First-principles data

When Sb substituting for Se (5-fold site) in RbKFe2Se4 in C2 (1 in 16) is calculated with PBEsol (remark: doubtful), the total spin magnetic moment of the cell is 0.087 Bohr magnetons and the largest on-site spin moment is 2.717 Bohr magnetons.

When Li substituting for Cu in ZrRh2Cu in Fm-3m (1 in 8) is calculated with r²SCAN, the DOS within ~0.4 eV of E_F is 0.624 states/eV per atom.

When stannite-type Cu2HgSiTe4 (100) (15.2 Å thin film) is calculated with SevenNet-0 (machine-learned potential), the surface energy σ is 0.34 J m⁻².

We ran HSE06 on the (100) surface of CoIn2 in Fddd (7.7 Å film) and found that its total magnetic moment per atom is 0.55 μ_B/atom.

When MgLaNiAl (110) in Cmc2_1 (11.9 Å thin film) is calculated with HSE06, the computed bandgap is 0.00 eV.

We ran WC on MgCdCu3Ga in P6_3mc and found that its DOS within ~0.4 eV of E_F is 0.202 states/eV per atom.

We ran r²SCAN on a Sc dopant on a Hf site (ScHf) (site 2 of 2) in Sr3CaHf4O12 in Pm (1 out of 8) and found that its computed widest band gap in the vicinity of the Fermi level is 4.804 eV and its computed energy of the lowest unoccupied state relative to the highest occupied state is 0.000 eV.

When a Br dopant on a Te site (BrTe) (site 4 of 4) in ordered Hg0.25Zn0.75Te in R3m (1 out of 16) is calculated with r2SCAN+D3(BJ) (remark: doubtful: it includes the strain energy of another functional's geometry), the ΔE_sub is 0.79 eV.

We ran optB88-vdW on a neutral Cu vacancy in IrCuB in Fdd2 (24-atom cell) and found that its DOS within ~0.4 eV of E_F is 0.240 states/eV per atom.

When Cs2As3 in Fmmm is calculated with GW (G₀W₀@r2SCAN), the computed bandgap is 1.59 eV.

We ran r2SCAN+D3(BJ) on a Sn dopant on an Al site (SnAl) in Na2Al2SSe3 in C2 (1 out of 8) and found that its computed widest band gap in the vicinity of the Fermi level is 1.333 eV and its computed energy of the lowest unoccupied state relative to the highest occupied state is 0.308 eV.

When MnHfF6 (10-10) in R-3 (6.7 Å thin film) is calculated with HISS, the total magnetic moment per atom is 0.62 μ_B/atom.

When MnNi3Ga2 (10-10) in P-3m1 (10.5 Å thin film) is calculated with vdW-DF2, the E_vac − E_F is 4.98 eV.

We ran r²SCAN on a neutral Zr vacancy in LaZrGe in P4/nmm (24-atom cell) and found that its mean outward NN displacement Δr around the defect is -0.095 angstrom and its maximum change in position of a host atom is 0.377 angstrom.

When a Bi dopant on a Sb site (BiSb) in filled skutterudite SrRu4Sb12 (1 out of 24) is calculated with PBEsol, the DOS within ~0.4 eV of E_F is 0.633 states/eV per atom.

When a Pd dopant on a Nb site (PdNb) in A15 Nb3Ir (1 out of 24) is calculated with HSE06 (remark: doubtful: it includes the strain energy of another functional's geometry), the ΔE_sub is 0.71 eV.

When TaNb7 in I4/mmm is calculated with MACE-MPA-0 (machine-learned potential), the lowest zone-center optical phonon frequency (negative if imaginary) is 97.21 cm^-1.

We ran WC on a neutral I vacancy (VI) (site 1 of 4) in CdI3 in C2 (supercell of 32 atoms, under cadmium-rich conditions) (remark: doubtful: it includes the strain energy of another functional's geometry) and found that its formation energy is 1.25 eV.

When In2TiF6 in C2/m is calculated with HSEsol, the computed minimum direct band gap is 2.515 eV.

We ran r²SCAN on Ru substituting for Fe in cubic perovskite SrFeO3 in Pm-3m (1 in 7) and found that its ΔE_sub is 0.95 eV.

We ran r2SCAN-L on an Au dopant on a vanadium site (Au_V) in B2 VRu in Pm-3m (1 out of 16) (remark: doubtful: it includes the strain energy of another functional's geometry) and found that its ΔE_sub is 0.50 eV.

We ran r2SCAN+rVV10 on NbCoP (010) in Pnma (3.6 Å thin film) and found that its surface energy σ is 2.81 J m⁻².

We ran WC on a neutral Ag vacancy (Vac_Ag) in AgVF6 in R-3 (supercell size: 32 atoms) and found that its total spin magnetic moment of the cell is 1 Bohr magnetons and its largest on-site spin moment is 0.242 Bohr magnetons.

We ran r²SCAN on the (11-20) surface of V4W in R-3m (8.5 Å film) and found that its E_vac − E_F is 4.85 eV.